DFT results

Within DFT (LDA), In4Bi3P [P-43m, #215] is found to have an energy of mixing from InP and InBi in the F-43m structure of 48.91 meV/atom.
In2BiP [P-4m2] was studied in TPSS, where its energy of mixing from InP and InBi in the F-43m structure equals 79.90 meV/atom.
In8Bi7P [F-43m, #216] was studied in DFT (LDA) (remark: doubtful: it includes the strain energy of another functional's geometry), where its energy of mixing from InP and InBi in the F-43m structure equals 31.41 meV/atom.